Rb2Li3I5 in C2/m / HSE06 hybrid DFT / computed band-gap energy 5.0 eV
Ba1 Cu4 Fe1 La4 O13 in P4/m / HSE06 hybrid DFT / computed band-gap energy 0.0 eV
C₂₀H₁₄OS in P2₁/m / r²SCAN+rVV10 / computed band-gap energy 1.4 eV
cesium silver tantalum sulfide (Cs₃Ag₃Ta₂S₈) in C2 / HSE06 hybrid DFT / computed band-gap energy 3.1 eV
As2 Rb1 Se4 in P-1 / HSE06 hybrid DFT / computed band-gap energy 1.8 eV
Ru-Rh-Pt compound Ru₂RhPt in Pmma / r2SCAN meta-GGA / computed band-gap energy 0.0 eV
thallium nickel platinum sulfide (Tl₂Ni₃PtS₆) in P-3m1 / HSE06 hybrid DFT / computed band-gap energy 1.6 eV
Al4 B2 Co1 O10 in P2₁/c / HSE06 hybrid DFT / computed band-gap energy 4.8 eV
Ba-Mg-Sn compound BaMg₃Sn₃ in P2₁/m / HSE06 hybrid DFT / computed band-gap energy 0.0 eV
O4 Sb2 Sr1 in C2/m / HSE06 hybrid DFT / computed band-gap energy 4.0 eV
C2 N3 S3 in P2₁/c / HSE06 hybrid DFT / computed band-gap energy 1.6 eV
calcium nickel iridium oxide (Ca₁₅NiIr₄O₂₄) in P2 / r²SCAN+U / computed band-gap energy 0.0 eV
silver bismuth fluoride (AgBiF₄) in I4₁md / r2SCAN meta-GGA / computed band-gap energy 3.5 eV
Au8SnSb2 in P-1 / HSE06 hybrid DFT / computed band-gap energy 0.0 eV
In1 Sb3 Se6 in P2₁/m / HSE06 hybrid DFT / computed band-gap energy 0.6 eV
scandium rhodium silicide (Sc₂Rh₅Si₃) in Cmc2₁ / r2SCAN meta-GGA / computed band-gap energy 0.0 eV
C₃H₆CdO₆ in C2/c / HSE06 hybrid DFT / computed band-gap energy 6.0 eV
strontium tin germanide (Sr₆SnGe₂) in Immm / HSE06 hybrid DFT / computed band-gap energy 0.0 eV
Mg-Pd-Al compound Mg₂Pd₈Al in C2/m / r2SCAN meta-GGA / computed band-gap energy 0.0 eV
TlCuTc2O8 in C2/m / HSE06 hybrid DFT / computed band-gap energy 1.4 eV
actinium aluminum fluoride (AcAlF₆) in R-3m / HSE06 hybrid DFT / computed band-gap energy 9.8 eV
Mo1 Nb2 S2 Se4 in R3m / HSE06 hybrid DFT / computed band-gap energy 0.3 eV
copper indium titanium selenide (CuInTi₄Se₈) in R3m / r2SCAN meta-GGA / computed band-gap energy 0.4 eV
strontium manganese chloride (SrMnCl₅) in C2/c / HSE06 hybrid DFT / computed band-gap energy 2.4 eV